First-principles data

[r2SCAN+rVV10] monoclinic ZrSnSiO6 (space group No. 12): crystal binding energy relative to isolated atoms = 6.42 eV/atom